a mean-field microkinetic model on rev-vdW-DF2 (worse than guessing on published processes) predicts that thermal ALD of Ir on Ir(111) from Ir(CH2CHCHCH2)Cp, then chd (doses: 10 Pa for 2 s then 100 Pa for 10 s, with 5 s purges, chd: 1,3-cyclohexadiene) (remark: this model missed its lab check; the model has no sink for the precursor's carbon, so any that stays limits growth; no growth of Ir, with solid C favoured; that may be false, as this functional puts deposition too far uphill; a gap in growth may be false, as a full layer can jam in the model) has a net growth per cycle (GPC) of Ir at 400 °C of 0.00 atoms/nm².